Within DFT-r2SCAN, the Lu-Nb pair (Lu_Hf–Nb_Hf) in baddeleyite-type HfO₂ (charge 0, atom: Nb with 7 O at 1.89 to 2.25 Å, part of the defect) is found to have a Bader charge of Nb (ground state) of 2.83 e.
amorphous W₃₆Si₁₄N₅₀ with one W atom replaced by Nb (avg. over sites) was studied in DFT-r2SCAN (remark: a learned potential made the glass), where its Bader charge of Nb equals 1.62 e, its Bader volume of Nb equals 12.8 Å³, its magnetic moment of Nb equals 0 μB and its distance from Nb to its nearest atom equals 2.07 Å.
Within DFT-r2SCAN, amorphous Ru₄₆W₂₈N₂₆ with one Ru atom replaced by Nb (avg. over sites) (remark: a learned potential made the glass) is found to have a Bader charge of Nb of 1.43 e, a Bader volume of Nb of 12.1 Å³, a magnetic moment of Nb of 0 μB and a distance from Nb to its nearest atom of 2.04 Å.